Task: estimate the DFT (PBEsol) result for ScHfIr4 (space group F-43m, #216) (with the lattice vectors of ScHfCo4).
Answer: N(E) within ~0.2 eV of EF 0.514 states/eV per atom

Q: What does PW91 give for VWO5 (space group I4mm, #107)?
A: The N(E) within ~0.2 eV of EF is 0.317 states/eV per atom.

Q: What does DFT-LDA give for WHfCSi (space group R3m, #160) (with the lattice vectors of WTiCSi)?
A: The N(E) within ~0.2 eV of EF is 0.521 states/eV per atom and the mean Fermi speed is 4.122 10⁵ m/s.

Task: estimate the DFT-LDA result for TiTa2NbC4 (space group P2/m).
Answer: N(E) within ~0.2 eV of EF 0.329 states/eV per atom